First-principles data

## Fe2PtCo2NiGa2 in No. 115
vdW-DF-cx results
net moment: 0.99 μB per atom

## mercury lead sulfide (HgPbS) in No. 156, on the lattice of HgGeS
r2SCAN+rVV10 results
onset of strong absorption (10 per μm): 0.984 eV
reflectance at 589 nm: 36.89 %
refractive index at 589 nm: 3.731
extinction coefficient at 589 nm: 1.126
refractive index at 193 nm: 1.401
extinction coefficient at 193 nm: 1.752

## AgS2TaO7 in No. 63, +0.8% biaxial strain in the (100) plane
rev-vdW-DF2 results
remark: doubtful
mean electron mass: 2.21 electron masses

## C12O12Ru4S4 in I-43m, at 4.5 GPa
r2SCAN+rVV10 results
mean electron mass: 2.32 electron masses

## BaMg2Si2O7 in No. 15
DSH results
calculated smallest direct gap: 8.833 eV

## intermetallic Ni3PdSn3 in No. 8
MACE-MPA-0 (machine-learned potential) results
bulk modulus: 102 GPa

## intermetallic In2Ag2Sn3 in No. 139
MS1 results
density of states within about 0.2 eV of the Fermi level: 0.403 states/eV per atom

## MgV2P2O10 in No. 12, -1% uniaxial strain along [010]
PBEsol+SOC results
largest spin moment on one atom: 0.980 μB
largest orbital moment on one atom, in size: 0.018 μB